Calculated properties

compound & space group & case & functional & result \\
\hline
hexagonal Zr2N2Se & P63/mmc, #194 & P substituting for N, sublattice concentration 1/16 & r²SCAN+D3(BJ)-ATM & calculated largest spacing between adjacent energy levels near the Fermi level 0.301 eV; calculated energy gap between occupied and unoccupied states 0.301 eV \\
orthorhombic Ba-Pt-Pd-Ga compound Ba2Pt3PdGa4 & C222, #21 & - & DFT-r2SCAN & density of states within about 0.4 eV of the Fermi energy 0.501 states/eV per atom \\
tetragonal Ga2Se2Te & I41md, #109 & - & DFT-HSE06 & calculated largest spacing between adjacent energy levels near the Fermi level 2.640 eV; calculated energy gap between occupied and unoccupied states 2.640 eV \\
monoclinic Cu2HfSSe2 & C2/m, #12 & (001)-oriented surface, slab thickness = 6.6 Å & DFT-r2SCAN & ionization potential 4.46 eV \\